Compound, Case, Theory, Remark, Vibrational frequency in the harmonic approximation [cm^-1]
low-cristobalite SiO2(101) (single-silanol coverage: 4.9 nm⁻²), "band of the skeletal bend at C bonded to three C and Hf (mixed with the skeletal bend at Hf bonded to six C and two O; skeletal bend at CH bonded to two C and Hf; the lower in wavenumber of 2 such; one mode per cell) at the reacting site after the step O-H* + Hf(MeCp)2Me(OMe) → O-Hf(MeCp)Me(OMe)* + MeCpH, 1.6 nm² cell", rev-vdW-DF2, such values missed their lab check in r2SCAN+rVV10; the product may have lower forms, 325